Within r2SCAN meta-GGA, monoclinic Gd2 O11 Ti4 (No. 15) is found to have an elastic constant (C46) of 2.9 GPa. Within r2SCAN meta-GGA, orthorhombic Mg2 Pd1 Sr1 (No. 63) is found to have an elastic constant (C11) of 60.6 GPa, an elastic constant (C12) of 26.0 GPa, an elastic constant (C13) of 39.0 GPa, an elastic constant (C22) of 48.7 GPa, an elastic constant (C23) of 22.8 GPa and an elastic constant (C33) of 63.3 GPa.